First-principles data

With PBEsol on HSE06 geometries, we obtain for the S_O-Ti_Hf complex in monoclinic HfO2 (charge -2, spin 1, on the O site with 3 Hf at a mean 2.08 Å, about C1 symmetry, nucleus: S with 1 Ti at 2.33 Å and 3 Hf at 2.36 to 3.07 Å, part of the defect, 2.33 Å from the atom with the most spin) an e²Qq/h of ³³S of -7.52 MHz and a Voronoi atomic spin population ρ of 0.032 electrons.